{"formula": "Nb2TaHfN4", "sg": "P2/m, No. 10", "xc": "DFT (LDA)", "shortest N nearest-neighbour distance [Å]": 2.162, "largest N–ligand distance in the first coordination shell [Å]": 2.218}
{"formula": "MgGeN2", "sg": "P3m1, No. 156", "xc": "DFT-PBEsol", "remark": "doubtful", "shortest N nearest-neighbour distance [Å]": 1.758}
{"formula": "ordered Si0.5Ge0.5NF", "sg": "Cmmm, No. 65", "case": "at a pressure of 3 GPa", "xc": "PBE+D3(BJ)", "remark": "doubtful", "shortest N nearest-neighbour distance [Å]": 1.783}
{"formula": "InBN2", "sg": "Cm, No. 8", "xc": "DFT-r2SCAN", "shortest N nearest-neighbour distance [Å]": 1.471, "largest N–ligand distance in the first coordination shell [Å]": 1.535}
{"formula": "AlBN2", "sg": "C2/m, No. 12", "xc": "rev-vdW-DF2", "shortest N nearest-neighbour distance [Å]": 1.423, "largest N–ligand distance in the first coordination shell [Å]": 1.553}
{"formula": "ordered Si2.5Ge0.5N4", "sg": "Pm, No. 6", "xc": "DFT-PBEsol", "shortest N nearest-neighbour distance [Å]": 1.724, "largest N–ligand distance in the first coordination shell [Å]": 1.844}
{"formula": "ordered In0.125Ga0.125Al0.75N", "sg": "Pm, No. 6", "xc": "DFT-PBEsol", "shortest N nearest-neighbour distance [Å]": 1.837, "largest N–ligand distance in the first coordination shell [Å]": 2.137}
{"formula": "Ti4V3N7", "sg": "C2/m", "xc": "DFT-r2SCAN", "shortest N nearest-neighbour distance [Å]": 2.016, "largest N–ligand distance in the first coordination shell [Å]": 2.192}
{"formula": "AlSc5N6", "sg": "C2/m, No. 12", "xc": "DFT-PBEsol", "shortest N nearest-neighbour distance [Å]": 2.132, "largest N–ligand distance in the first coordination shell [Å]": 2.251}
{"formula": "Ge5SiN8", "sg": "Pm", "xc": "DFT-PBEsol", "shortest N nearest-neighbour distance [Å]": 1.739, "largest N–ligand distance in the first coordination shell [Å]": 1.873}
{"formula": "ZrTi2N3", "sg": "C2/m", "xc": "DFT-r2SCAN", "shortest N nearest-neighbour distance [Å]": 2.115, "largest N–ligand distance in the first coordination shell [Å]": 2.271}
{"formula": "Nb2Zr2HfN5", "sg": "R3m, No. 160", "case": "+0.8% isotropic strain within the (0001) plane", "xc": "DFT-r2SCAN", "remark": "doubtful: the k-mesh, or the interpolation on it, may be too coarse", "shortest N nearest-neighbour distance [Å]": 2.218, "largest N–ligand distance in the first coordination shell [Å]": 2.320}
{"formula": "ZnGeN2", "sg": "R3m, No. 160", "case": "under uniaxial strain of -1% in the [0001] direction", "xc": "DFT-PBEsol", "remark": "doubtful", "shortest N nearest-neighbour distance [Å]": 1.777}
{"formula": "In2ScYN4", "sg": "Cm, No. 8", "xc": "DFT-r2SCAN", "shortest N nearest-neighbour distance [Å]": 2.232, "largest N–ligand distance in the first coordination shell [Å]": 2.403}
{"formula": "NbTiN2", "sg": "C2/m, No. 12", "xc": "DFT-PBEsol", "shortest N nearest-neighbour distance [Å]": 2.077, "largest N–ligand distance in the first coordination shell [Å]": 2.190}
{"formula": "GeSiN2O", "sg": "Cm, No. 8", "xc": "DFT-PBE", "shortest N nearest-neighbour distance [Å]": 1.749, "largest N–ligand distance in the first coordination shell [Å]": 1.861}
{"formula": "ordered Hf0.4Ti0.6N", "sg": "C2/m, No. 12", "xc": "DFT-r2SCAN", "shortest N nearest-neighbour distance [Å]": 2.124, "largest N–ligand distance in the first coordination shell [Å]": 2.225}